Computed values

Ni10In6PbGe10 in Amm2, (010) surface | RPBE (remark: relaxed again to a volume 9% larger than its try's) | E_ads(C) from RPBE 4.02 eV | RPBE adsorption energy of CH₃ 1.16 eV | ΔE(*C) − ΔE(*CH₃) (GGA-RPBE) 2.86 eV
EuPt₂Si₂ (europium platinum silicide) in I4/mmm, (103) surface | RPBE | E_ads(C) from RPBE 3.30 eV
Mo₂FeB₂ (molybdenum iron boride) in P4/mbm, (201) surface, slab: large | RPBE | E_ads(C) from RPBE 1.58 eV | E_ads(O) from RPBE -0.96 eV | RPBE adsorption energy difference E_ads(C) − E_ads(O) 2.53 eV
(001)-oriented Ta₂Mo₁₆H₃Te₂₄ surface in P1̄, slab: large | RPBE | E_ads(C) from RPBE 3.41 eV | E_ads(O) from RPBE -0.62 eV | RPBE adsorption energy difference E_ads(C) − E_ads(O) 4.03 eV